First-principles data

[DFT (r2SCAN)] La5O5(O2)3 [Cm]: shear elastic modulus = 36 GPa, Young's modulus of elasticity = 97 GPa
[r2SCAN+U] CuNbO3 [P-1]: shear elastic modulus = 38 GPa, Young's modulus of elasticity = 104 GPa